Relaxed structures from a DFT study of an ordered monolayer of the carboxylic acid C5H10O2 (R-COOH → RCOO* + ½ H2, R = butyl) on bare Rh(111)

They can include metastable forms, forms that only their symmetry keeps from distorting, and reference structures, such as a clean host or a free molecule. Many lattices were held, and may come from another functional. Learned potentials proposed many of the starting structures, and made any amorphous part.

A slab (5 C, 9 H, 2 O and 12 Rh atoms), relaxed in rev-vdW-DF2 with the first 6 atoms held:
28
Lattice="0 4.6394 0 -4.0178 -2.3197 0 0 0 36" pbc="T T F"
Rh -1.339 -0.773 1
Rh -2.679 1.546 1
Rh 0 1.546 1
Rh -2.679 -1.547 3.187
Rh -1.339 0.773 3.187
Rh 0 3.093 3.187
Rh -2.672 -0.003 5.353
Rh -4.006 2.323 5.382
Rh -1.337 2.309 5.381
Rh -1.335 3.864 7.476
Rh -4.015 -0.768 7.576
Rh -2.679 1.543 7.589
O -3.854 -0.648 9.635
O -2.698 1.314 9.669
C -3.161 0.258 10.213
H -1.876 -0.617 11.606
C -2.81 -0.022 11.658
H -3.577 -0.699 12.065
H -1.837 1.846 12.128
C -2.599 1.181 12.569
H -3.532 1.772 12.623
H -1.236 0.163 13.893
C -2.182 0.731 13.97
H -2.928 0.012 14.353
H -1.26 2.594 14.635
C -2.012 1.865 14.977
H -2.959 2.411 15.126
H -1.691 1.482 15.958

A slab (5 C, 9 H, 2 O and 12 Rh atoms), relaxed in rev-vdW-DF2 with the first 6 atoms held:
28
Lattice="0 4.6394 0 -4.0178 -2.3197 0 0 0 36" pbc="T T F"
Rh -1.339 -0.773 1
Rh -2.679 1.546 1
Rh 0 1.546 1
Rh -2.679 -1.547 3.187
Rh -1.339 0.773 3.187
Rh 0 3.093 3.187
Rh -2.676 0.006 5.378
Rh -4.01 2.32 5.356
Rh -1.329 2.312 5.378
Rh -1.323 3.87 7.477
Rh -4.007 -0.778 7.58
Rh -2.675 1.549 7.577
O -2.65 1.787 9.641
O -3.787 -0.88 9.652
C -3.059 2.862 10.197
C -2.596 3.112 11.616
H -2.492 -0.435 11.736
H -1.595 2.657 11.707
H -0.506 0.69 12.612
H -3.657 1.466 12.552
C -3.521 2.553 12.703
C -2.948 2.818 14.096
H -2.793 -0.733 14.219
H -1.941 2.364 14.158
H -3.974 1.203 15.149
H -0.796 0.448 15.23
C -3.819 2.292 15.235
H -3.359 2.489 16.216

A slab (5 C, 9 H, 2 O and 12 Rh atoms), relaxed in rev-vdW-DF2 with the first 6 atoms held:
28
Lattice="0 4.6394 0 -4.0178 -2.3197 0 0 0 36" pbc="T T F"
Rh -1.339 -0.773 1
Rh -2.679 1.546 1
Rh 0 1.546 1
Rh -2.679 -1.547 3.187
Rh -1.339 0.773 3.187
Rh 0 3.093 3.187
Rh -4.016 -2.315 5.379
Rh -2.669 -0.008 5.379
Rh -1.333 2.319 5.355
Rh -2.665 1.55 7.479
Rh -4.014 -0.768 7.572
Rh -1.328 3.863 7.586
O -0.017 1.75 9.629
O -1.145 3.727 9.668
C -0.466 2.796 10.212
H -3.091 1.142 11.616
C -0.057 2.95 11.659
H -3.874 -0.375 12.06
H -1.189 0.084 12.143
H -1.976 3.214 12.618
C -0.997 3.726 12.572
H -3.461 2.069 13.91
C -0.405 3.846 13.977
H -0.15 2.836 14.347
H -1.567 0.921 14.666
C -1.309 -0.099 14.991
H -2.253 -0.651 15.13
H -0.819 -0.024 15.975

A slab (10 C, 18 H, 4 O and 28 Rh atoms), relaxed in rev-vdW-DF2 with the first 14 atoms held:
60
Lattice="-6.6964 -6.9591 0 4.0178 -2.3197 0 0 0 36" pbc="T T F"
Rh -2.678 -7.732 1
Rh -4.018 -5.413 1
Rh -1.339 -5.413 1
Rh -2.679 -3.093 1
Rh 0 -3.093 1
Rh 2.679 -3.093 1
Rh 1.339 -0.773 1
Rh -5.357 -6.186 3.187
Rh -2.678 -6.186 3.187
Rh 0 -6.186 3.187
Rh -1.339 -3.866 3.187
Rh 1.339 -3.866 3.187
Rh 0 -1.546 3.187
Rh 2.679 -1.546 3.187
Rh 0 -4.631 5.35
Rh -4.011 -6.957 5.382
Rh -1.341 -6.962 5.358
Rh -2.688 -4.641 5.358
Rh -1.326 -2.318 5.385
Rh 1.342 -2.315 5.362
Rh 4.013 -2.32 5.38
Rh -1.337 -5.393 7.487
Rh -2.681 -3.118 7.492
Rh 1.338 -0.777 7.485
Rh -2.674 -7.734 7.569
Rh -4.017 -5.399 7.59
Rh 0.002 -3.11 7.596
Rh 2.673 -3.098 7.583
O -2.492 -7.728 9.628
O 2.494 -3.089 9.649
O -4.235 -5.277 9.666
O 0.218 -3.199 9.677
C -1.369 -7.594 10.22
C 1.364 -3.141 10.241
H -2.468 -5.461 11.335
H -0.73 -5.282 11.554
C -1.435 -7.326 11.702
C 1.388 -3.116 11.752
C -1.616 -5.818 11.94
H 0.446 -1.169 11.911
H -4.485 -8.079 11.981
H -2.298 -7.874 12.114
H 0.524 -3.691 12.117
H 2.307 -3.62 12.092
H -4.538 -5.374 12.189
C 1.329 -1.69 12.324
H -2.974 -3.667 13.047
H -1.253 -3.397 13.341
C -1.847 -5.492 13.416
C -2.116 -4.007 13.646
H -2.704 -6.086 13.783
C 1.264 -1.726 13.855
H -0.98 -5.819 14.018
H -6.383 -6.744 14.163
H 0.385 -2.322 14.162
H 2.142 -2.276 14.241
H -4.614 -6.705 14.289
C -5.506 -7.31 14.515
H -2.327 -3.785 14.705
H -5.582 -7.396 15.61

A slab (10 C, 18 H, 4 O and 28 Rh atoms), relaxed in rev-vdW-DF2 with the first 14 atoms held:
60
Lattice="-1.3393 6.9591 0 -5.3571 -4.6394 0 0 0 36" pbc="T T F"
Rh -5.357 -3.093 1
Rh -4.018 -0.773 1
Rh -1.339 -0.773 1
Rh -5.357 1.546 1
Rh -2.679 1.546 1
Rh -4.018 3.866 1
Rh -1.339 3.866 1
Rh -5.357 -1.546 3.187
Rh -2.679 -1.546 3.187
Rh -4.018 0.773 3.187
Rh -1.339 0.773 3.187
Rh -5.357 3.093 3.187
Rh -2.679 3.093 3.187
Rh -1.339 5.413 3.187
Rh -1.34 6.956 5.346
Rh -4.019 -2.316 5.358
Rh -5.35 -0.005 5.39
Rh -2.692 0.001 5.357
Rh -4.028 2.328 5.379
Rh -1.345 2.337 5.37
Rh -2.683 4.63 5.371
Rh -5.388 -3.104 7.49
Rh -1.35 -0.746 7.479
Rh -5.354 1.538 7.54
Rh -2.665 1.545 7.509
Rh -4.002 -0.789 7.603
Rh -4.027 3.863 7.564
Rh -1.345 3.867 7.606
O -5.503 1.491 9.581
O -4.206 3.93 9.615
O -4.005 -1.067 9.693
O -1.439 4.26 9.674
C -3.504 -2.113 10.23
C -6.308 0.689 10.169
H -1.828 -0.248 10.462
H -0.471 0.844 10.66
C -1.055 0.068 11.187
H -3.494 1.389 11.316
H -2.218 2.589 11.441
C -1.463 5.836 11.497
C -3.638 -2.308 11.729
H -3.902 -3.367 11.886
C -2.719 1.779 11.997
H -1.99 5.031 12.031
H -5.633 -1.562 12.052
H -5.97 1.527 12.117
H -2.625 -2.202 12.155
H -4.381 -0.335 12.181
C -4.616 -1.379 12.435
C -1.736 0.68 12.407
H -3.219 2.221 12.877
H -2.263 -0.106 12.976
H -0.972 1.082 13.095
C -4.591 -1.554 13.955
H -4.756 -2.617 14.212
H -3.582 -1.309 14.337
H -1.293 3.704 14.315
H -5.463 0.383 14.453
C -5.633 -0.687 14.661
H -5.606 -0.825 15.752

A slab (10 C, 18 H, 4 O and 28 Rh atoms), relaxed in rev-vdW-DF2 with the first 14 atoms held:
60
Lattice="-6.6964 -6.9591 0 4.0178 -2.3197 0 0 0 36" pbc="T T F"
Rh -2.678 -7.732 1
Rh -4.018 -5.413 1
Rh -1.339 -5.413 1
Rh -2.679 -3.093 1
Rh 0 -3.093 1
Rh 2.679 -3.093 1
Rh 1.339 -0.773 1
Rh -5.357 -6.186 3.187
Rh -2.678 -6.186 3.187
Rh 0 -6.186 3.187
Rh -1.339 -3.866 3.187
Rh 1.339 -3.866 3.187
Rh 0 -1.546 3.187
Rh 2.679 -1.546 3.187
Rh -2.679 -4.646 5.347
Rh -1.334 -2.315 5.348
Rh -6.69 -6.956 5.384
Rh -4.023 -6.961 5.361
Rh -1.349 -6.956 5.388
Rh 0 -4.641 5.358
Rh 1.33 -2.318 5.388
Rh -4.017 -5.39 7.489
Rh -2.685 -3.089 7.476
Rh 2.67 -3.116 7.493
Rh -2.683 -7.724 7.575
Rh -1.338 -5.405 7.585
Rh -0.01 -3.099 7.603
Rh 1.339 -0.781 7.583
O -5.142 -7.75 9.648
O -2.866 -7.724 9.634
O -1.337 -5.197 9.655
O -0.287 -3.175 9.678
C -4.002 -7.718 10.218
C -0.943 -4.124 10.228
H -2.476 -3.766 11.598
C -3.981 -7.644 11.73
C -1.384 -3.939 11.664
H -4.094 -6.574 11.994
H -1.345 -6.072 12.013
H 0.636 -1.172 12.045
H -2.978 -7.954 12.067
H -0.928 -3.021 12.064
H 1.716 -2.567 12.098
C 1.622 -1.509 12.411
C -1.124 -5.146 12.574
H -0.051 -5.179 12.838
H -3.032 -5.121 13.576
C -1.962 -5.102 13.853
C 1.695 -1.406 13.934
H -5.084 -7.303 14.234
H -1.809 -7.229 14.31
H -0.394 -1.888 14.346
H 2.693 -1.738 14.277
H -1.798 -4.139 14.371
H 0.697 -3.294 14.381
C 0.615 -2.225 14.64
C -1.658 -6.256 14.807
H -0.612 -6.22 15.156
H -2.309 -6.23 15.694
H 0.692 -2.139 15.735

A slab (5 C, 9 H, 2 O and 16 Rh atoms), relaxed in rev-vdW-DF2 with the first 8 atoms held:
32
Lattice="-2.6785 -4.6394 0 4.0178 -2.3197 0 0 0 36" pbc="T T F"
Rh 1.339 -5.413 1
Rh 0 -3.093 1
Rh 2.679 -3.093 1
Rh 1.339 -0.773 1
Rh -1.339 -3.866 3.187
Rh 1.339 -3.866 3.187
Rh 0 -1.547 3.187
Rh 2.679 -1.547 3.187
Rh -0.002 -4.642 5.353
Rh 2.679 -4.632 5.363
Rh 1.345 -2.319 5.364
Rh 0.008 -0.011 5.388
Rh 1.359 -5.402 7.495
Rh -0.006 -3.103 7.492
Rh -1.322 -5.412 7.573
Rh 2.678 -3.099 7.586
O 1.531 -0.899 9.641
O 2.478 -2.973 9.668
C 1.958 -1.951 10.231
H -0.37 -2.301 11.432
C 1.76 -1.998 11.726
H 0.524 -3.78 11.813
H -0.952 -5.601 12.093
C 0.436 -2.709 12.07
H 2.611 -2.517 12.196
H 1.956 -5.232 13.265
C 0.069 -2.531 13.545
H -1.144 -4.319 13.85
H -0.013 -1.451 13.763
C -1.237 -3.225 13.928
H 0.892 -2.908 14.181
H -1.529 -2.993 14.965

A slab (5 C, 9 H, 2 O and 16 Rh atoms), relaxed in rev-vdW-DF2 with the first 8 atoms held:
32
Lattice="2.6785 4.6394 0 -5.3571 0 0 0 0 36" pbc="T T F"
Rh -2.679 1.546 1
Rh 0 1.546 1
Rh -1.339 3.866 1
Rh 1.339 3.866 1
Rh -4.018 0.773 3.187
Rh -1.339 0.773 3.187
Rh -2.679 3.093 3.187
Rh 0 3.093 3.187
Rh -4.01 2.317 5.359
Rh -1.341 2.322 5.394
Rh -2.672 4.635 5.361
Rh 0.005 4.637 5.371
Rh -0.007 1.55 7.496
Rh 1.348 3.86 7.5
Rh -2.682 1.542 7.585
Rh -1.339 3.869 7.599
O -2.766 1.371 9.647
O -1.252 4.051 9.676
C -3.337 0.393 10.239
C -3.284 0.412 11.75
H -3.165 2.562 11.858
H -2.232 0.224 12.034
H 0.556 1.925 12.084
H -1.208 4.212 12.134
C -3.739 1.752 12.342
C -3.552 1.808 13.859
H 1.932 3.979 14.023
H -2.487 1.625 14.098
H -4.115 0.982 14.333
H 0.296 3.329 14.274
C 1.365 3.14 14.463
H 1.523 3.165 15.552

A slab (5 C, 9 H, 2 O and 16 Rh atoms), relaxed in rev-vdW-DF2 with the first 8 atoms held:
32
Lattice="-2.6785 -4.6394 0 4.0178 -2.3197 0 0 0 36" pbc="T T F"
Rh 1.339 -5.413 1
Rh 0 -3.093 1
Rh 2.679 -3.093 1
Rh 1.339 -0.773 1
Rh -1.339 -3.866 3.187
Rh 1.339 -3.866 3.187
Rh 0 -1.547 3.187
Rh 2.679 -1.547 3.187
Rh -2.676 -4.636 5.353
Rh 0.014 -4.642 5.387
Rh -1.336 -2.325 5.364
Rh 1.335 -2.325 5.362
Rh 2.685 -3.082 7.492
Rh 1.34 -0.798 7.493
Rh 1.349 -5.426 7.573
Rh 0.004 -3.089 7.583
O 1.555 -5.541 9.643
O -0.193 -3.031 9.663
C -1.334 -3.129 10.232
C -1.358 -3.112 11.745
H 0.67 -6.251 11.928
H 2.376 -4.403 12.042
H 0.619 -0.499 12.041
H -0.331 -3.285 12.108
C -2.344 -4.115 12.352
C 1.624 -6.345 13.877
H 2.289 -2.509 14.113
H 1.359 -5.312 14.171
H -1.384 -4.209 14.291
H -0.44 -1.408 14.261
C 3.308 -2.686 14.498
H 3.273 -2.59 15.594
